{"formula": "beryllium cadmium telluride Be4CdTe5", "sg": "P3m1", "xc": "hybrid DFT (HSE06)", "ΔH_f [eV atom⁻¹]": -0.4}
{"formula": "intermetallic Mg3Pd4Sn2", "sg": "P-3m1", "xc": "revTPSS", "remark": "doubtful: it includes the strain energy of another functional's geometry", "ΔH_f [eV atom⁻¹]": -0.6}
{"formula": "CuCoAl", "sg": "P-62m", "xc": "rMS-RPBEl", "remark": "doubtful: it includes the strain energy of another functional's geometry", "ΔH_f [eV atom⁻¹]": -0.1}
{"formula": "Bi3Se3O2", "sg": "I4/mmm", "xc": "GAM", "remark": "doubtful: it includes the strain energy of another functional's geometry", "ΔH_f [eV atom⁻¹]": -0.6}
{"formula": "PbZnSSe", "sg": "P63mc", "xc": "BEEF-vdW", "ΔH_f [eV atom⁻¹]": -0.6}
{"formula": "intermetallic HfPd9Ga2", "sg": "P4/mmm", "xc": "hybrid DFT (HSE06)", "ΔH_f [eV atom⁻¹]": -0.8}
{"formula": "gallium aluminum telluride GaAl2Te3", "sg": "C2/m", "xc": "r2SCAN+D3(BJ)", "ΔH_f [eV atom⁻¹]": -0.4}
{"formula": "ordered Mg0.25Zn0.75S0.5Se0.5", "sg": "Fmm2", "xc": "hybrid DFT (HSE06)", "ΔH_f [eV atom⁻¹]": -1.0}
{"formula": "potassium ruthenium fluoride K2RuF6", "sg": "P-3m1", "xc": "DFT-PBEsol", "ΔH_f [eV atom⁻¹]": -2.3}
{"formula": "barium titanium lead oxide BaTiPb2O6", "sg": "F-43m", "xc": "DFT-PBEsol", "ΔH_f [eV atom⁻¹]": -2.1}
{"formula": "KLaNb2O6", "sg": "I-42m", "xc": "SevenNet-l3i5 (machine-learned potential)", "ΔH_f [eV atom⁻¹]": -2.6}
{"formula": "Hf4WSe6Te4", "sg": "P3m1", "xc": "r2SCAN+rVV10", "ΔH_f [eV atom⁻¹]": -1.0}
{"formula": "Ga2AlN2As", "sg": "P3m1", "xc": "TM", "remark": "doubtful: the cell isn't fully relaxed", "ΔH_f [eV atom⁻¹]": -0.4}
{"formula": "vanadium nickel silicide VNi2Si3", "sg": "Fmmm", "xc": "DFT-PBEsol", "ΔH_f [eV atom⁻¹]": -0.4}
{"formula": "Sn2SiPTe2", "sg": "P-4m2", "xc": "LAK", "remark": "doubtful: it includes the strain energy of another functional's geometry", "ΔH_f [eV atom⁻¹]": 0.4}
{"formula": "lithium silver chloride LiAg2Cl3", "sg": "Cmmm", "xc": "MACE-MPA-0+D3(BJ) (machine-learned potential)", "ΔH_f [eV atom⁻¹]": -1.0}